First-principles data

- wurtzite Al0.83Sc0.17N with In on 8.33% of the cation sites, stress-free, one quasi-random Al36Sc8In4N48 cell, uniform polarization reversal through the layered hexagonal structure: DFT (PBEsol) (remark: the same calculation in r2SCAN+rVV10 missed its lab check; real films switch at far lower fields) E<sub>c</sub>,int from the path's maximum slope, forward direction 20.0 MV/cm, backward-switching intrinsic E<sub>c</sub>, from the steepest gradient of the energy–polarization path 19.5 MV/cm
- wurtzite GaN with Li on 8.33% of the cation sites and Nb on 8.33% of the cation sites, stress-free, one quasi-random Ga40Li4Nb4N48 cell, uniform polarization reversal through the layered hexagonal structure: r2SCAN meta-GGA (remark: the same calculation in r2SCAN+rVV10 missed its lab check; real films switch at far lower fields) E<sub>c</sub>,int from the path's maximum slope, forward direction 26.6 MV/cm, backward-switching intrinsic E<sub>c</sub>, from the steepest gradient of the energy–polarization path 26.2 MV/cm
- wurtzite GaN with Lu on 8.33% of the cation sites, stress-free, one quasi-random Ga44Lu4N48 cell, uniform polarization reversal through the layered hexagonal structure: r2SCAN meta-GGA (remark: the same calculation in r2SCAN+rVV10 missed its lab check; real films switch at far lower fields) E<sub>c</sub>,int from the path's maximum slope, forward direction 35.4 MV/cm, backward-switching intrinsic E<sub>c</sub>, from the steepest gradient of the energy–polarization path 35.4 MV/cm
- HfO<sub>2</sub>:Er (Pca2₁, 6.25% cation-site substitution, 1.56% of O sites vacant for charge balance), stress-free, single Hf<sub>30</sub>Er<sub>2</sub>O<sub>63</sub> special quasirandom structure, collective polarization reversal through the nonpolar tetragonal intermediate: DFT-LDA (remark: the same calculation in r2SCAN+rVV10 missed its lab check; the tetragonal structure is distorted; real films switch at far lower fields) E<sub>c</sub>,int from the path's maximum slope, forward direction 17.1 MV/cm, backward-switching intrinsic E<sub>c</sub>, from the steepest gradient of the energy–polarization path 12.7 MV/cm
- orthorhombic Pca2₁ HfO<sub>2</sub> with Zr on 25% of cation sites, the dopants ordered in consecutive neighbouring cation planes perpendicular to the polar phase's a axis, homogeneous switching, Pca2_1 → Pbcm → Pca2_1 with O crossing the cation planes, stress-free Hf<sub>24</sub>Zr<sub>8</sub>O<sub>64</sub> cell: DFT (PBEsol) (remark: the same calculation in r2SCAN+rVV10 missed its lab check; real films switch at far lower fields) E<sub>c</sub>,int from the path's maximum slope, forward direction 17.0 MV/cm, backward-switching intrinsic E<sub>c</sub>, from the steepest gradient of the energy–polarization path 17.0 MV/cm
- dysprosium-doped wurtzite AlN (8.33% of cation sites), σ = 0, Al<sub>44</sub>Dy<sub>4</sub>N<sub>48</sub> SQS (one configuration), homogeneous P reversal, wurtzite → h-BN-like → inverted wurtzite: r2SCAN meta-GGA (remark: the same calculation in r2SCAN+rVV10 missed its lab check; real films switch at far lower fields) E<sub>c</sub>,int from the path's maximum slope, forward direction 30.4 MV/cm, backward-switching intrinsic E<sub>c</sub>, from the steepest gradient of the energy–polarization path 29.8 MV/cm
- cation-codoped polar orthorhombic ZrO<sub>2</sub> containing Y (6.25% of cation sites) and Nb (6.25% of cation sites), no applied stress, one quasirandom Zr<sub>28</sub>Y<sub>2</sub>Nb<sub>2</sub>O<sub>64</sub> supercell, single-domain homogeneous reversal, Pbcm-mediated, O crossing from one side of the cation planes to the other: r²SCAN+rVV10 (remark: this method missed its lab check; real films switch at far lower fields) E<sub>c</sub>,int from the path's maximum slope, forward direction 13.4 MV/cm, backward-switching intrinsic E<sub>c</sub>, from the steepest gradient of the energy–polarization path 13.4 MV/cm
- wurtzite AlN with Ca on 8.33% of the cation sites and Ge on 8.33% of the cation sites, stress-free, one quasi-random Al40Ca4Ge4N48 cell, uniform polarization reversal through the layered hexagonal structure: DFT (PBEsol) (remark: the same calculation in r2SCAN+rVV10 missed its lab check; real films switch at far lower fields) E<sub>c</sub>,int from the path's maximum slope, forward direction 28.3 MV/cm, backward-switching intrinsic E<sub>c</sub>, from the steepest gradient of the energy–polarization path 28.1 MV/cm
- polar orthorhombic (Pca21) HfO2 with Mn on 3.12% of the cation sites and compensating vacancies on 1.56% of the O sites, stress-free, one quasi-random Hf31MnO63 cell, uniform polarization reversal with oxygen crossing the cation planes, through Pbcm: r2SCAN meta-GGA (remark: the same calculation in r2SCAN+rVV10 missed its lab check; real films switch at far lower fields) E<sub>c</sub>,int from the path's maximum slope, forward direction 18.2 MV/cm, backward-switching intrinsic E<sub>c</sub>, from the steepest gradient of the energy–polarization path 18.2 MV/cm
- ZrO<sub>2</sub>:Sr (Pca2₁, 3.12% cation-site substitution, 1.56% of O sites vacant for charge balance), (001) thin film, in-plane biaxial strain -1%, one Zr<sub>31</sub>SrO<sub>63</sub> quasirandom supercell, homogeneous ferroelectric switching along the Pbcm path in which O²⁻ penetrates the cation planes: r²SCAN+rVV10 (remark: this method missed its lab check; real films switch at far lower fields) E<sub>c</sub>,int from the path's maximum slope, forward direction 15.1 MV/cm, backward-switching intrinsic E<sub>c</sub>, from the steepest gradient of the energy–polarization path 15.1 MV/cm
- gadolinium-doped wurtzite Al<sub>0.67</sub>Sc<sub>0.33</sub>N (16.7% of cation sites), σ = 0, Al<sub>24</sub>Sc<sub>16</sub>Gd<sub>8</sub>N<sub>48</sub> SQS (one configuration), homogeneous P reversal, wurtzite → h-BN-like → inverted wurtzite: DFT (PBEsol) (remark: the same calculation in r2SCAN+rVV10 missed its lab check; real films switch at far lower fields) E<sub>c</sub>,int from the path's maximum slope, forward direction 9.7 MV/cm, backward-switching intrinsic E<sub>c</sub>, from the steepest gradient of the energy–polarization path 10.3 MV/cm
- ZrO<sub>2</sub>:Ca (Pca2₁, 9.38% cation-site substitution, 4.69% of O sites vacant for charge balance), no applied stress, one quasirandom Zr<sub>29</sub>Ca<sub>3</sub>O<sub>61</sub> supercell, single-domain homogeneous reversal, Pbcm-mediated, O crossing from one side of the cation planes to the other: r²SCAN+rVV10 (remark: this method missed its lab check; the polar phase is strongly distorted; includes an atom's hop to another site; real films switch at far lower fields) E<sub>c</sub>,int from the path's maximum slope, forward direction 17.5 MV/cm, backward-switching intrinsic E<sub>c</sub>, from the steepest gradient of the energy–polarization path 19.4 MV/cm
- boron-doped wurtzite GaN (16.7% of cation sites), (0001) film with ε<sub>xx</sub> = ε<sub>yy</sub> = 0% in the film plane, one Ga<sub>40</sub>B<sub>8</sub>N<sub>48</sub> SQS supercell, all dipoles reversed together via the layered hexagonal structure: DFT (PBEsol) (remark: the same calculation in r2SCAN+rVV10 missed its lab check; real films switch at far lower fields) E<sub>c</sub>,int from the path's maximum slope, forward direction 37.8 MV/cm, backward-switching intrinsic E<sub>c</sub>, from the steepest gradient of the energy–polarization path 36.5 MV/cm
- Hf<sub>0.5</sub>Zr<sub>0.5</sub>O<sub>2</sub>:Ni (Pca2₁, 6.25% cation-site substitution, 3.12% of O sites vacant for charge balance), stress-free cell, one SQS of composition Hf<sub>15</sub>Zr<sub>15</sub>Ni<sub>2</sub>O<sub>62</sub>, uniform +P to -P reversal, polar ↔ spacer layers: DFT (PBEsol) (remark: the same calculation in r2SCAN+rVV10 missed its lab check; real films switch at far lower fields) E<sub>c</sub>,int from the path's maximum slope, forward direction 10.3 MV/cm, backward-switching intrinsic E<sub>c</sub>, from the steepest gradient of the energy–polarization path 6.7 MV/cm
- wurtzite AlN with Y on 8.33% of the cation sites, stress-free, one quasi-random Al44Y4N48 cell, uniform polarization reversal through the layered hexagonal structure: DFT-LDA (remark: the same calculation in r2SCAN+rVV10 missed its lab check; real films switch at far lower fields) E<sub>c</sub>,int from the path's maximum slope, forward direction 25.0 MV/cm, backward-switching intrinsic E<sub>c</sub>, from the steepest gradient of the energy–polarization path 24.9 MV/cm
- Hf<sub>0.5</sub>Zr<sub>0.5</sub>O<sub>2</sub> in the polar orthorhombic Pca2_1 structure with La replacing 3.12% and Al replacing 3.12% of the cations, charge-balanced by vacancies on 1.56% of the O sites, no applied stress, one quasirandom Hf<sub>15</sub>Zr<sub>15</sub>LaAlO<sub>63</sub> supercell, single-domain homogeneous reversal, Pbcm-mediated, O crossing from one side of the cation planes to the other: DFT (PBEsol) (remark: the same calculation in r2SCAN+rVV10 missed its lab check; real films switch at far lower fields) E<sub>c</sub>,int from the path's maximum slope, forward direction 17.2 MV/cm, backward-switching intrinsic E<sub>c</sub>, from the steepest gradient of the energy–polarization path 15.2 MV/cm
- HfO<sub>2</sub>:Y (Pca2₁, 6.25% cation-site substitution, 1.56% of O sites vacant for charge balance), stress-free cell, one SQS of composition Hf<sub>30</sub>Y<sub>2</sub>O<sub>63</sub>, uniform +P to -P reversal, polar ↔ spacer layers: DFT (PBEsol) (remark: the same calculation in r2SCAN+rVV10 missed its lab check; another path to the same state is lower; real films switch at far lower fields) E<sub>c</sub>,int from the path's maximum slope, forward direction 16.6 MV/cm, backward-switching intrinsic E<sub>c</sub>, from the steepest gradient of the energy–polarization path 14.1 MV/cm
- polar orthorhombic (Pca21) ZrO2 with Al on 3.12% of the cation sites and Ta on 3.12% of the cation sites, stress-free, one quasi-random Zr30AlTaO64 cell, uniform polarization reversal with the polar and spacer layers swapping roles: r2SCAN meta-GGA (remark: the same calculation in r2SCAN+rVV10 missed its lab check; another path to the same state is lower; real films switch at far lower fields) E<sub>c</sub>,int from the path's maximum slope, forward direction 9.5 MV/cm, backward-switching intrinsic E<sub>c</sub>, from the steepest gradient of the energy–polarization path 9.7 MV/cm
- lanthanum-doped wurtzite Al<sub>0.75</sub>Sc<sub>0.25</sub>N (16.7% of cation sites), σ = 0, Al<sub>28</sub>Sc<sub>12</sub>La<sub>8</sub>N<sub>48</sub> SQS (one configuration), homogeneous P reversal, wurtzite → h-BN-like → inverted wurtzite: r²SCAN+rVV10 (remark: this method missed its lab check; real films switch at far lower fields) E<sub>c</sub>,int from the path's maximum slope, forward direction 19.3 MV/cm, backward-switching intrinsic E<sub>c</sub>, from the steepest gradient of the energy–polarization path 27.6 MV/cm
- cation-codoped polar orthorhombic HfO<sub>2</sub> containing Lu (12.5% of cation sites) and Ta (12.5% of cation sites), no applied stress, one quasirandom Hf<sub>24</sub>Lu<sub>4</sub>Ta<sub>4</sub>O<sub>64</sub> supercell, single-domain homogeneous reversal, Pbcm-mediated, O crossing from one side of the cation planes to the other: DFT (PBEsol) (remark: the same calculation in r2SCAN+rVV10 missed its lab check; real films switch at far lower fields) E<sub>c</sub>,int from the path's maximum slope, forward direction 18.5 MV/cm, backward-switching intrinsic E<sub>c</sub>, from the steepest gradient of the energy–polarization path 19.2 MV/cm
- Hf<sub>0.5</sub>Zr<sub>0.5</sub>O<sub>2</sub>:Y (Pca2₁, 6.25% cation-site substitution, 1.56% of O sites vacant for charge balance), (001) thin film, in-plane biaxial strain -2%, one Hf<sub>15</sub>Zr<sub>15</sub>Y<sub>2</sub>O<sub>63</sub> quasirandom supercell, homogeneous ferroelectric switching along the Pbcm path in which O²⁻ penetrates the cation planes: DFT (PBEsol) (remark: the same calculation in r2SCAN+rVV10 missed its lab check; real films switch at far lower fields) E<sub>c</sub>,int from the path's maximum slope, forward direction 17.8 MV/cm, backward-switching intrinsic E<sub>c</sub>, from the steepest gradient of the energy–polarization path 16.7 MV/cm
- Hf<sub>0.5</sub>Zr<sub>0.5</sub>O<sub>2</sub> in the polar orthorhombic Pca2_1 structure with Al replacing 6.25% and Si replacing 3.12% of the cations, charge-balanced by vacancies on 1.56% of the O sites, no applied stress, one quasirandom Zr<sub>15</sub>Hf<sub>14</sub>Al<sub>2</sub>SiO<sub>63</sub> supercell, single-domain homogeneous reversal, Pbcm-mediated, O crossing from one side of the cation planes to the other: r2SCAN meta-GGA (remark: the same calculation in r2SCAN+rVV10 missed its lab check; the polar phase is strongly distorted; real films switch at far lower fields) E<sub>c</sub>,int from the path's maximum slope, forward direction 15.0 MV/cm, backward-switching intrinsic E<sub>c</sub>, from the steepest gradient of the energy–polarization path 36.2 MV/cm
- polar orthorhombic (Pca21) HfO2 with Sn on 6.25% of the cation sites and uncompensated vacancies on 3.12% of the O sites, stress-free, one quasi-random Hf30Sn2O62 cell, uniform polarization reversal with the polar and spacer layers swapping roles: r²SCAN+rVV10 (remark: this method missed its lab check; another path to the same state is lower; real films switch at far lower fields) E<sub>c</sub>,int from the path's maximum slope, forward direction 15.2 MV/cm, backward-switching intrinsic E<sub>c</sub>, from the steepest gradient of the energy–polarization path 10.1 MV/cm
- yttrium-doped wurtzite AlN, 25% of cation sites, column-ordered along the c direction, stress: 0, cell: Al<sub>36</sub>Y<sub>12</sub>N<sub>48</sub>, polarization switching: homogeneous, path: via layered hexagonal: DFT (PBEsol) (remark: the same calculation in r2SCAN+rVV10 missed its lab check; real films switch at far lower fields) E<sub>c</sub>,int from the path's maximum slope, forward direction 27.3 MV/cm, backward-switching intrinsic E<sub>c</sub>, from the steepest gradient of the energy–polarization path 27.3 MV/cm
- wurtzite AlN with 16.7% Y on the cation sublattice, the Y atoms filling neighboring basal planes in turn, stress: 0, cell: Al<sub>40</sub>Y<sub>8</sub>N<sub>48</sub>, polarization switching: homogeneous, path: via layered hexagonal: r2SCAN meta-GGA (remark: the same calculation in r2SCAN+rVV10 missed its lab check; real films switch at far lower fields) E<sub>c</sub>,int from the path's maximum slope, forward direction 30.8 MV/cm, backward-switching intrinsic E<sub>c</sub>, from the steepest gradient of the energy–polarization path 30.8 MV/cm
- polar orthorhombic (Pca21) ZrO2 with Ba on 3.12% of the cation sites and compensating vacancies on 1.56% of the O sites, (001) film at +1% biaxial strain, one quasi-random Zr31BaO63 cell, uniform polarization reversal with the polar and spacer layers swapping roles: DFT-LDA (remark: the same calculation in r2SCAN+rVV10 missed its lab check; real films switch at far lower fields) E<sub>c</sub>,int from the path's maximum slope, forward direction 16.3 MV/cm, backward-switching intrinsic E<sub>c</sub>, from the steepest gradient of the energy–polarization path 10.0 MV/cm
- cation–anion codoped Pca2₁ HfO<sub>2</sub> (La on 6.25% of cation sites, F on 3.12% of anion sites), no applied stress, one quasirandom Hf<sub>30</sub>La<sub>2</sub>O<sub>62</sub>F<sub>2</sub> supercell, single-domain homogeneous reversal, Pbcm-mediated, O crossing from one side of the cation planes to the other: DFT (PBEsol) (remark: the same calculation in r2SCAN+rVV10 missed its lab check; real films switch at far lower fields) E<sub>c</sub>,int from the path's maximum slope, forward direction 18.3 MV/cm, backward-switching intrinsic E<sub>c</sub>, from the steepest gradient of the energy–polarization path 17.5 MV/cm
- polar orthorhombic (Pca21) Hf0.5Zr0.5O2 with Al on 6.25% of the cation sites and compensating vacancies on 1.56% of the O sites, (001) film at -1% biaxial strain, one quasi-random Hf15Zr15Al2O63 cell, uniform polarization reversal with oxygen crossing the cation planes, through Pbcm: r²SCAN+rVV10 (remark: this method missed its lab check; real films switch at far lower fields) E<sub>c</sub>,int from the path's maximum slope, forward direction 17.4 MV/cm, backward-switching intrinsic E<sub>c</sub>, from the steepest gradient of the energy–polarization path 13.8 MV/cm
- wurtzite Al0.83Sc0.17N with Y on 2.08% of the cation sites, stress-free, one quasi-random Al39Sc8YN48 cell, uniform polarization reversal through the layered hexagonal structure: r²SCAN+rVV10 (remark: this method missed its lab check; real films switch at far lower fields) E<sub>c</sub>,int from the path's maximum slope, forward direction 20.9 MV/cm, backward-switching intrinsic E<sub>c</sub>, from the steepest gradient of the energy–polarization path 21.1 MV/cm
- wz-GaN:Zn,Zr with 16.7% Zn and 16.7% Zr as percentages of all cation sites, σ = 0, Ga<sub>32</sub>Zn<sub>8</sub>Zr<sub>8</sub>N<sub>48</sub> SQS (one configuration), homogeneous P reversal, wurtzite → h-BN-like → inverted wurtzite: DFT (PBEsol) (remark: the same calculation in r2SCAN+rVV10 missed its lab check; real films switch at far lower fields) E<sub>c</sub>,int from the path's maximum slope, forward direction 22.3 MV/cm, backward-switching intrinsic E<sub>c</sub>, from the steepest gradient of the energy–polarization path 23.3 MV/cm
- polar orthorhombic (Pca21) Hf0.5Zr0.5O2, (001) film at +2% biaxial strain, one quasi-random Hf16Zr16O64 cell, uniform polarization reversal with the polar and spacer layers swapping roles: r2SCAN meta-GGA (remark: the same calculation in r2SCAN+rVV10 missed its lab check; real films switch at far lower fields) E<sub>c</sub>,int from the path's maximum slope, forward direction 31.1 MV/cm, backward-switching intrinsic E<sub>c</sub>, from the steepest gradient of the energy–polarization path 30.0 MV/cm
- HfO<sub>2</sub> in the polar orthorhombic Pca2_1 structure with La replacing 6.25% and Sc replacing 6.25% of the cations, charge-balanced by vacancies on 3.12% of the O sites, stress-free cell, one SQS of composition Hf<sub>28</sub>La<sub>2</sub>Sc<sub>2</sub>O<sub>62</sub>, uniform +P to -P reversal, polar ↔ spacer layers: r2SCAN meta-GGA (remark: the same calculation in r2SCAN+rVV10 missed its lab check; real films switch at far lower fields) E<sub>c</sub>,int from the path's maximum slope, forward direction 13.4 MV/cm, backward-switching intrinsic E<sub>c</sub>, from the steepest gradient of the energy–polarization path 11.2 MV/cm